Calculated properties

formula & space group & functional & result \\
\hline
Fe$_4$RhIr$_3$ & Pmmm & r2SCAN meta-GGA & mean Bader atomic volume of iron 9.4 Å^3; mean Bader atomic volume of rhodium 15.9 Å^3; mean Bader atomic volume of iridium 17.8 Å^3 \\
Mg$_2$Ga$_2$Se$_5$ & P-3m1 & r2SCAN + SOC & E$_g$ (r2SCAN+SOC) 0.83 eV \\
RaGeO3 & P212121 & r2SCAN meta-GGA & n(Ge 4s) per atom summed over filled states 0.6; band center ε_4s − E$_{VBM}$ of occupied Ge states -6.39 eV; n(Ge 4p) per atom summed over filled states 1.0; band center ε_4p − E$_{VBM}$ of occupied Ge states -3.33 eV; n(O 2p) per atom summed over filled states 5.1; band center ε_2p − E$_{VBM}$ of occupied O states -1.54 eV \\
Pd$_3$Au$_2$Zn$_2$ & R-3m & r2SCAN meta-GGA & volume per atom 16.1 Å³/atom \\